With r²SCAN + SOC, we obtain for p-type carriers in monoclinic YAs₃O₉ (space group Cc) (remark: The holes are so heavy that they may hop rather than move in bands, which the calculation assumes) a thermopower at 900 K for a doping level of 1e+18 cm⁻³ of 801 uV/K, a thermopower at 900 K for a doping level of 1e+19 cm⁻³ of 603 uV/K, a thermopower at 900 K for a doping level of 1e+20 cm⁻³ of 404 uV/K and a thermopower at 900 K for a doping level of 1e+21 cm⁻³ of 205 uV/K.
With r²SCAN + SOC, we obtain for holes in dehydroxylated pyrophyllite (Al2Si4O11) (space group P-1) (remark: The holes are so heavy that they may hop rather than move in bands, which the calculation assumes) a thermopower at 900 K for a doping level of 1e+18 cm⁻³ of 760 uV/K, a thermopower at 900 K for a doping level of 1e+19 cm⁻³ of 562 uV/K, a thermopower at 900 K for a doping level of 1e+20 cm⁻³ of 362 uV/K and a thermopower at 900 K for a doping level of 1e+21 cm⁻³ of 157 uV/K.
With r²SCAN + SOC, we obtain for electron transport in orthorhombic stannous chlorophosphate (Sn₂(PO₄)Cl) (space group Ama2) a thermopower at 900 K for a doping level of 1e+18 cm⁻³ of -677 uV/K, a thermopower at 900 K for a doping level of 1e+19 cm⁻³ of -479 uV/K, a thermopower at 900 K for a doping level of 1e+20 cm⁻³ of -285 uV/K and a thermopower at 900 K for a doping level of 1e+21 cm⁻³ of -111 uV/K.
Calculations on electron transport in monoclinic AgB₄O₆F (space group C2) with HSE06 + SOC yield a thermopower at 900 K for a doping level of 1e+18 cm⁻³ of -588 uV/K, a thermopower at 900 K for a doping level of 1e+19 cm⁻³ of -391 uV/K, a thermopower at 900 K for a doping level of 1e+20 cm⁻³ of -202 uV/K and a thermopower at 900 K for a doping level of 1e+21 cm⁻³ of -59 uV/K.
Calculations on p-type carriers in red lead (Pb₃O₄) with HSE06 + SOC yield a thermopower at 900 K for a doping level of 1e+18 cm⁻³ of 756 uV/K, a thermopower at 900 K for a doping level of 1e+19 cm⁻³ of 558 uV/K, a thermopower at 900 K for a doping level of 1e+20 cm⁻³ of 359 uV/K and a thermopower at 900 K for a doping level of 1e+21 cm⁻³ of 161 uV/K.
Calculations on electron transport in tetragonal Ca₄GeS₅ (space group I4) with r²SCAN + SOC yield a thermopower at 900 K for a doping level of 1e+18 cm⁻³ of -657 uV/K, a thermopower at 900 K for a doping level of 1e+19 cm⁻³ of -460 uV/K, a thermopower at 900 K for a doping level of 1e+20 cm⁻³ of -266 uV/K and a thermopower at 900 K for a doping level of 1e+21 cm⁻³ of -107 uV/K.
With r²SCAN + SOC, we obtain for p-type carriers in monoclinic ordered Sc₂Se₂.₅S₀.₅ (space group C2/m) (remark: The undoped crystal's own electrons and holes change the coefficient by 10 μV/K or more up to 10²⁰ per cm³ at 300 K, up to 10²⁰ at 600 K and up to 10²¹ at 900 K, and the second set's often at heavier doping and lower temperature too. Those values, of which some even have their sign reversed, hang on the overlap, and on giving electrons and holes the same relaxation time. r2SCAN can close a real gap. HSE06 gives these bands a gap of 0.40 eV) a thermopower at 900 K for a doping level of 1e+18 cm⁻³ of -26 uV/K, a thermopower at 900 K for a doping level of 1e+19 cm⁻³ of -23 uV/K, a thermopower at 900 K for a doping level of 1e+20 cm⁻³ of 11 uV/K and a thermopower at 900 K for a doping level of 1e+21 cm⁻³ of 89 uV/K.
With r²SCAN + SOC, we obtain for holes in Pb2VO2F5 (space group P-1) a thermopower at 900 K for a doping level of 1e+18 cm⁻³ of 761 uV/K, a thermopower at 900 K for a doping level of 1e+19 cm⁻³ of 563 uV/K, a thermopower at 900 K for a doping level of 1e+20 cm⁻³ of 365 uV/K and a thermopower at 900 K for a doping level of 1e+21 cm⁻³ of 168 uV/K.
With r²SCAN + SOC, we obtain for electron transport in cubic YCu₄In (space group F4̄3m) (remark: The undoped crystal's own electrons and holes change the coefficient by 10 μV/K or more up to 10²⁰ per cm³ at 300 K, up to 10²⁰ at 600 K and up to 10²⁰ at 900 K, and the second set's often at heavier doping and lower temperature too. Those values, of which some even have their sign reversed, hang on the overlap, and on giving electrons and holes the same relaxation time. r2SCAN can close a real gap. HSE06 gives these bands no gap) a thermopower at 900 K for a doping level of 1e+18 cm⁻³ of 5 uV/K, a thermopower at 900 K for a doping level of 1e+19 cm⁻³ of 2 uV/K, a thermopower at 900 K for a doping level of 1e+20 cm⁻³ of -29 uV/K and a thermopower at 900 K for a doping level of 1e+21 cm⁻³ of -84 uV/K.
With HSE06 + SOC, we obtain for p-type carriers in tetragonal ordered Hg₀.₅Zn₀.₅S (space group I4̄2d) a thermopower at 900 K for a doping level of 1e+18 cm⁻³ of 721 uV/K, a thermopower at 900 K for a doping level of 1e+19 cm⁻³ of 523 uV/K, a thermopower at 900 K for a doping level of 1e+20 cm⁻³ of 327 uV/K and a thermopower at 900 K for a doping level of 1e+21 cm⁻³ of 150 uV/K.
Calculations on electron transport in monoclinic niobium oxydiiodide (NbOI₂) (space group C2) with HSE06 + SOC yield a thermopower at 900 K for a doping level of 1e+18 cm⁻³ of -703 uV/K, a thermopower at 900 K for a doping level of 1e+19 cm⁻³ of -505 uV/K, a thermopower at 900 K for a doping level of 1e+20 cm⁻³ of -307 uV/K and a thermopower at 900 K for a doping level of 1e+21 cm⁻³ of -119 uV/K.
Calculations on electrons in Sr2Cu2S3 (space group C2/m) with r²SCAN + SOC (remark: The undoped crystal's own electrons and holes change the coefficient by 10 μV/K or more up to 10¹⁸ per cm³ at 900 K, and the second set's often at heavier doping and lower temperature too. Those values hang on the gap, and on giving electrons and holes the same relaxation time. r2SCAN usually makes a gap too narrow. HSE06 gives these bands a gap of 1.84 eV) yield a thermopower at 900 K for a doping level of 1e+18 cm⁻³ of -561 uV/K, a thermopower at 900 K for a doping level of 1e+19 cm⁻³ of -418 uV/K, a thermopower at 900 K for a doping level of 1e+20 cm⁻³ of -227 uV/K and a thermopower at 900 K for a doping level of 1e+21 cm⁻³ of -70 uV/K.
With HSE06 + SOC, we obtain for electron transport in monoclinic C₂H₆BaN₈O₄ (space group C2/c) a thermopower at 900 K for a doping level of 1e+18 cm⁻³ of -774 uV/K, a thermopower at 900 K for a doping level of 1e+19 cm⁻³ of -576 uV/K, a thermopower at 900 K for a doping level of 1e+20 cm⁻³ of -377 uV/K and a thermopower at 900 K for a doping level of 1e+21 cm⁻³ of -173 uV/K.
With HSE06 + SOC, we obtain for holes in CaB2O(OH)6·2H2O (space group P-1) (remark: The holes are so heavy that they may hop rather than move in bands, which the calculation assumes) a thermopower at 900 K for a doping level of 1e+18 cm⁻³ of 826 uV/K, a thermopower at 900 K for a doping level of 1e+19 cm⁻³ of 628 uV/K, a thermopower at 900 K for a doping level of 1e+20 cm⁻³ of 430 uV/K and a thermopower at 900 K for a doping level of 1e+21 cm⁻³ of 233 uV/K.
Calculations on electron transport in monoclinic Ca₂ZrSi₄O₁₂ (space group P2₁/m) with HSE06 + SOC yield a thermopower at 900 K for a doping level of 1e+18 cm⁻³ of -707 uV/K, a thermopower at 900 K for a doping level of 1e+19 cm⁻³ of -509 uV/K, a thermopower at 900 K for a doping level of 1e+20 cm⁻³ of -315 uV/K and a thermopower at 900 K for a doping level of 1e+21 cm⁻³ of -144 uV/K.
Calculations on electrons in SrGeSe2 (space group Pmc21) with HSE06 + SOC yield a thermopower at 900 K for a doping level of 1e+18 cm⁻³ of -503 uV/K, a thermopower at 900 K for a doping level of 1e+19 cm⁻³ of -311 uV/K and a thermopower at 900 K for a doping level of 1e+20 cm⁻³ of -139 uV/K.
With HSE06 + SOC, we obtain for electron transport in rhombohedral CdGa₄As₄Se (space group R3m) a thermopower at 900 K for a doping level of 1e+18 cm⁻³ of -304 uV/K and a thermopower at 900 K for a doping level of 1e+19 cm⁻³ of -143 uV/K.
Calculations on p-type carriers in monoclinic ScB₃O₆ (space group C2) with r²SCAN + SOC yield a thermopower at 900 K for a doping level of 1e+18 cm⁻³ of 746 uV/K, a thermopower at 900 K for a doping level of 1e+19 cm⁻³ of 547 uV/K, a thermopower at 900 K for a doping level of 1e+20 cm⁻³ of 350 uV/K and a thermopower at 900 K for a doping level of 1e+21 cm⁻³ of 159 uV/K.
Calculations on holes in CsLiSO3·2H2O (space group Cm) with r²SCAN + SOC yield a thermopower at 900 K for a doping level of 1e+18 cm⁻³ of 806 uV/K, a thermopower at 900 K for a doping level of 1e+19 cm⁻³ of 607 uV/K, a thermopower at 900 K for a doping level of 1e+20 cm⁻³ of 408 uV/K and a thermopower at 900 K for a doping level of 1e+21 cm⁻³ of 206 uV/K.
Calculations on p-type carriers in orthorhombic ZrGeTeSe₃ (space group Cmc2₁) with r²SCAN + SOC (remark: The undoped crystal's own electrons and holes change the coefficient by 10 μV/K or more up to 10¹⁸ per cm³ at 600 K and up to 10¹⁹ at 900 K, and the second set's often at heavier doping and lower temperature too. Those values hang on the gap, and on giving electrons and holes the same relaxation time. r2SCAN usually makes a gap too narrow. HSE06 gives these bands a gap of 0.86 eV) yield a thermopower at 900 K for a doping level of 1e+18 cm⁻³ of 75 uV/K, a thermopower at 900 K for a doping level of 1e+19 cm⁻³ of 303 uV/K, a thermopower at 900 K for a doping level of 1e+20 cm⁻³ of 189 uV/K and a thermopower at 900 K for a doping level of 1e+21 cm⁻³ of 64 uV/K.
Calculations on holes in Ba3Ti2O7 (space group Fmm2) with HSE06 + SOC yield a thermopower at 900 K for a doping level of 1e+18 cm⁻³ of 874 uV/K, a thermopower at 900 K for a doping level of 1e+19 cm⁻³ of 675 uV/K, a thermopower at 900 K for a doping level of 1e+20 cm⁻³ of 477 uV/K and a thermopower at 900 K for a doping level of 1e+21 cm⁻³ of 278 uV/K.
With r²SCAN + SOC, we obtain for holes in Ba5Sb4 (space group Cmce) (remark: The undoped crystal's own electrons and holes change the coefficient by 10 μV/K or more up to 10¹⁹ per cm³ at 600 K and up to 10²⁰ at 900 K, and the second set's often at heavier doping and lower temperature too. Those values hang on the gap, and on giving electrons and holes the same relaxation time. r2SCAN usually makes a gap too narrow. HSE06 gives these bands a gap of 0.69 eV) a thermopower at 900 K for a doping level of 1e+18 cm⁻³ of 69 uV/K, a thermopower at 900 K for a doping level of 1e+19 cm⁻³ of 114 uV/K, a thermopower at 900 K for a doping level of 1e+20 cm⁻³ of 193 uV/K and a thermopower at 900 K for a doping level of 1e+21 cm⁻³ of 43 uV/K.
With r²SCAN + SOC, we obtain for holes in KNOF2 (space group Pnma) (remark: The holes are so heavy that they may hop rather than move in bands, which the calculation assumes) a thermopower at 900 K for a doping level of 1e+18 cm⁻³ of 907 uV/K, a thermopower at 900 K for a doping level of 1e+19 cm⁻³ of 709 uV/K, a thermopower at 900 K for a doping level of 1e+20 cm⁻³ of 510 uV/K and a thermopower at 900 K for a doping level of 1e+21 cm⁻³ of 310 uV/K.
With HSE06 + SOC, we obtain for electron transport in rhombohedral ordered Mg₀.₅Zn₀.₅Se₀.₅S₀.₅ (space group R3m) a thermopower at 900 K for a doping level of 1e+18 cm⁻³ of -421 uV/K, a thermopower at 900 K for a doping level of 1e+19 cm⁻³ of -230 uV/K and a thermopower at 900 K for a doping level of 1e+20 cm⁻³ of -82 uV/K.